{"formula": "RuAlNi2Mg2O8", "sg": "Cmm2, no. 35", "xc": "r²SCAN+U", "V/N [Å³ per atom]": 10}
{"formula": "AlHTe", "sg": "P21/c, no. 14", "xc": "r²SCAN+rVV10", "V/N [Å³ per atom]": 21}
{"formula": "SrSi9", "sg": "R-3m, no. 166", "xc": "r2SCAN meta-GGA", "V/N [Å³ per atom]": 21}
{"formula": "Al2S3", "sg": "I41/amd", "xc": "r2SCAN meta-GGA", "V/N [Å³ per atom]": 19}